DFT results

Cs₂MoF₅ [P4/mmm], (001) plane strained biaxially by -1.5% by PET-OMat-S (machine-learned potential) (remark: not the ground state) => lowest optical phonon at the zone centre (negative if imaginary) 40.75 cm⁻¹
Al3Ni2 [Immm], +1% biaxial strain in the (100) plane by r2SCAN => lowest optical phonon at the zone centre (negative if imaginary) 88.13 cm⁻¹
EuMg6In2 [P4/mmm] by HSE06 => lowest optical phonon at the zone centre (negative if imaginary) 60.79 cm⁻¹
HgZn2Te3 [P3m1], +3.6% shear strain between [1-100] and [11-20] by PET-OMAD-S (machine-learned potential) => lowest optical phonon at the zone centre (negative if imaginary) 22.27 cm⁻¹